DFT results

At the r2SCAN level, Rb8Ta6O19 (space group No. 87) shows a formation energy per atom of -2.8 eV per atom. At the r2SCAN level, MoRe3CN (space group No. 156) shows a formation energy per atom of -0.2 eV per atom. At the r2SCAN level, Ca2Lu3N4 (space group R-3m) shows a formation energy per atom of -1.6 eV per atom. According to r2SCANh, PbTiO3 (lead titanate) (space group No. 55) has a formation energy per atom of -2.5 eV per atom. When PbTiO3 (tetragonal, P4mm) is measured, the formation enthalpy is -1145.2 kJ/mol, or -2.3738 eV/atom (298 K). At the r2SCAN+rVV10 level, Li2Sr4Ca7Si4S14 (space group P-3m1) shows a formation energy per atom of -2.0 eV per atom. According to r2SCAN, Ca2ReC2 (space group No. 62) has a formation energy per atom of -0.1 eV per atom. According to r2SCAN, HoGa2 (space group P6/mmm) has a formation energy per atom of -0.8 eV per atom. According to r2SCAN, Nb2V2C3 (space group No. 12) has a formation energy per atom of -0.7 eV per atom. According to r2SCAN, Li2AlNb2VO10 (space group I4/m) has a formation energy per atom of -2.7 eV per atom. According to r2SCAN, Tb2PBr2 (space group No. 164) has a formation energy per atom of -2.0 eV per atom. At the r2SCAN level, Sc3O4 (space group No. 227) shows a formation energy per atom of -3.6 eV per atom. At the r2SCANh level, Sc4Sb4SeS11 (space group No. 1) shows a formation energy per atom of -1.2 eV per atom. According to r2SCAN, Sc2Cu3Sb3 (space group No. 44) has a formation energy per atom of -0.6 eV per atom. At the r2SCAN+U level, NbV3O4(PO4)4 (space group No. 79) shows a formation energy per atom of -2.5 eV per atom. At the HSE06 level, CsScIBr3 (space group P21/c) shows a formation energy per atom of -1.9 eV per atom. According to r2SCAN+rVV10, YZr3S6 (space group C2/m) has a formation energy per atom of -2.0 eV per atom. According to r2SCAN, AgCdGaSiP2S2 (space group P-421m) has a formation energy per atom of -0.5 eV per atom. According to r2SCAN+rVV10, PbHgS (space group No. 11) has a formation energy per atom of -0.3 eV per atom. According to r2SCAN, Li3PbSb3Te7 (space group No. 146) has a formation energy per atom of -0.5 eV per atom. At the HSE06 level, Cs2Pd3HfTe6 (space group R-3m) shows a formation energy per atom of -0.8 eV per atom. According to r2SCAN, CaCoN (space group No. 131) has a formation energy per atom of -0.7 eV per atom. At the r2SCAN+U level, Cu2Ta4O11 (space group No. 15) shows a formation energy per atom of -2.7 eV per atom. At the r2SCAN+rVV10 level, Mg8Ru5Os3B32 (space group No. 6) shows a formation energy per atom of -0.2 eV per atom. According to r2SCAN, Mg2AlVO6 (space group No. 146) has a formation energy per atom of -2.9 eV per atom.